DFT results

Crystal; Space group; Case; Functional; Result
Mn5(AsO4)3Cl; P63/m; -; r2SCAN+U; "largest magnetic moment from the spin density integrated over an atomic sphere 4.30 Bohr magnetons; energy difference E_non-AM − EAM between the most stable non-altermagnetic and altermagnetic orders -0.6 meV per magnetic atom"
orthorhombic Ca8SnN2; Immm; 119Sn Mössbauer spectrum; r2SCAN+rVV10; "Sn Mössbauer isomer shift with respect to CaSnO3 or SnO2 1.81 mm/s; Sn quadrupole splitting -1.50 mm/s; EFG tensor eigenvalue Vzz for Sn 18.0 ×10²¹ V/m²; tin electric field gradient (EFG) asymmetry parameter 0.16"